{"formula": "amorphous InGaZnO4 of low density (4.75 g/cm³)", "case": "O atom (neighbours Ga at 1.91 Å (which has 3 O), Zn at 1.95 Å (3 O), Zn at 1.97 Å (4 O), In at 2.35 Å (5 O); 2.85 Å from the defect) at an O vacancy (charge +1; the missing O was bonded to 1 In, 2 Ga and 1 Zn; nearest metals Ga at 1.9 Å, Ga at 2.1 Å, In at 2.3 Å, Zn at 2.5 Å and Ga at 2.9 Å)", "xc": "r²SCAN", "remark": "a learned potential made the glass; this form is never the stable one in HSE06", "net s spin on the atom (in its PAW sphere) [electrons]": 0.010, "net p spin on the atom (in its PAW sphere) [electrons]": 0.035}